NiCu2 [I4/mmm, no. 139] by GGA-PBE (remark: doubtful) -> density of states within about 0.4 eV of the Fermi level 0.763 states/eV per atom